Simulation summary

[PBEsol] Ruddlesden-Popper Ba2ZrO4, stress-free, space group P42/ncm, the ideal Ruddlesden-Popper cell's axes a ≤ b (remark: the same calculation in PBEsol on the r2SCAN+rVV10 structure missed its lab check; functionals give different space groups): high-frequency dielectric constant along a = 4.52, high-frequency dielectric constant along b = 4.52, ε^∞_cc = 4.65